HSE06 predicts that an O vacancy with added F near the interface of SiO2 on the polar faces of 4H-SiC (0.9 Å into the amorphous SiO2 from interface 1, the Si face, (0001), of 4H-SiC against SiO2) (remark: one site in one model; this method missed its lab check) has a Fermi level above the 4H-SiC VBM at which charge states +1 and 0 have equal formation energy of 2.77 eV.
HSE06 predicts that an O vacancy near the interface of Al2O3 on 4H-SiC(0001) (0.5 Å into the amorphous Al2O3 from interface 2, the C face, (000-1), of 4H-SiC against Al2O3, at a site bonded to 1 Al + 1 C) (remark: one site in one model; a metastable level; includes a wider rearrangement of the stack; the carrier is trapped on other atoms nearby; not converged with the cell's size; this method missed its lab check) has a Fermi level above the 4H-SiC VBM at which charge states 0 and -1 have equal formation energy of 1.95 eV, an EC − ε(0/-1) of 4H-SiC of 1.19 eV, an E(0/-1) − EV, with EV of amorphous Al₂O₃ of 4.34 eV, a conduction band minimum of amorphous Al₂O₃ minus the (0/-1) charge transition level of 1.09 eV, a Fermi level above the 4H-SiC VBM at which charge states -1 and -2 have equal formation energy of 1.18 eV and an EC − ε(-1/-2) of 4H-SiC of 1.96 eV.